Task: estimate the DFT-r2SCAN result for Be2GeSiAs4 (I-4).
Answer: bulk modulus 72 GPa

Q: What does r²SCAN+rVV10 give for CsTa3Te3 (cesium tantalum telluride) (P21/m)?
A: The density is 8.18 g/cm³, the energy above competing phases is 16 meV/atom, the cohesive energy is 5.32 eV/atom and the states at Fermi level is 0.50 per eV per atom.

Q: What does DFT-r2SCAN give for the Y-Ni-Ru compound Y3Ni13Ru2 (Cmmm)?
A: The energy of formation is -0.24 eV per atom.

Q: What does DFT-r2SCAN give for La4Pt6O19 (lanthanum platinum oxide) (P-3m1) (remark: the crystal is unstable)?
A: The energy to give off O2 is -0.94 eV per molecule.